When Cu₂MgGeSe₄ [I4̄] is calculated with DFT-r2SCAN, the bulk modulus is 63 GPa. We ran r2SCAN+rVV10 on Ti2CBi [P63/mmc] and found that its calculated band gap is 0.0 eV. When MgCd₂MnTe₄ [I4̄] is calculated with DFT-r2SCAN, the volume per atom is 34 Å³/atom. We ran DFT-r2SCAN on TaCo₂Zn [Fm3̄m] and found that its crystal density is 11.76 g/cm³, its formation energy with respect to competing phases is -84 meV per atom, its cohesive energy is 4.94 eV atom⁻¹ and its density of states at the Fermi energy is 0.27 per eV per atom.